First-principles data

With r2SCAN with HSE06's shift, we obtain for zirconium titanium lanthanum oxide glass (Ti/(Zr+Ti+La) = 0.35, La/(Zr+Ti+La) = 0.15) (remark: a learned potential made the glass) a computed Tauc gap of 4.40 eV and a refractive index at 633 nm of 2.222.
With r2SCAN with HSE06's shift, we obtain for Ge-Se-Te-As glass (37 at.% Se, 20 at.% Te and 6 at.% As, balance Ge) (remark: a learned potential made the glass; this method failed a lab check: Tauc gap, between like materials) a computed Tauc gap of 0.874 eV.
With r2SCAN with HSE06's shift, we obtain for SiON glass (38.7 at.% Si, 29.4 at.% O and 31.9 at.% N) (remark: a learned potential made the glass) a computed Tauc gap of 5.01 eV and a refractive index at 633 nm of 1.784.
Calculations on Ge-Se-Te-Sb glass (27 at.% Se, 20 at.% Te and 6 at.% Sb, balance Ge) with r2SCAN with HSE06's shift (remark: a learned potential made the glass; this method failed a lab check: Tauc gap, between like materials) yield a computed Tauc gap of 0.550 eV.
With r2SCAN with HSE06's shift, we obtain for SiMgSrBON glass (20.3 at.% Si, 9.4 at.% Mg, 8.5 at.% Sr, 2.4 at.% B, 53.4 at.% O and 5.9 at.% N) (remark: a learned potential made the glass) a computed Tauc gap of 5.87 eV and a refractive index at 633 nm of 1.644.
Calculations on amorphous La50Pb39Hf11 oxide with r2SCAN with HSE06's shift (remark: a learned potential made the glass) yield a computed Tauc gap of 3.17 eV and a refractive index at 633 nm of 2.227.
Calculations on zinc germanium tungsten oxide glass (Ge/(Zn+Ge+W) = 0.25, W/(Zn+Ge+W) = 0.2) with r2SCAN with HSE06's shift (remark: a learned potential made the glass) yield a computed Tauc gap of 4.16 eV and a refractive index at 633 nm of 1.907.
With r2SCAN with HSE06's shift, we obtain for amorphous As48Ge20Te17S15 (remark: a learned potential made the glass; this method failed a lab check: Tauc gap, between like materials) a computed Tauc gap of 0.719 eV.
Calculations on amorphous As5Te80Se15 with r2SCAN with HSE06's shift (remark: a learned potential made the glass; this method failed a lab check: Tauc gap, between like materials) yield a computed Tauc gap of 0.577 eV.
Calculations on zinc germanium silicon indium oxide glass (Ge/(Zn+Ge+Si+In) = 0.3, Si/(Zn+Ge+Si+In) = 0.2, In/(Zn+Ge+Si+In) = 0.08) with r2SCAN with HSE06's shift (remark: a learned potential made the glass) yield a computed Tauc gap of 3.56 eV and a refractive index at 633 nm of 1.789.
Calculations on amorphous Ge28S40Te32 with r2SCAN with HSE06's shift (remark: a learned potential made the glass; this method failed a lab check: Tauc gap, between like materials) yield a computed Tauc gap of 0.977 eV.
With r2SCAN with HSE06's shift, we obtain for amorphous Ge35Se50Te15 (remark: a learned potential made the glass; this method failed a lab check: Tauc gap, between like materials) a computed Tauc gap of 0.997 eV.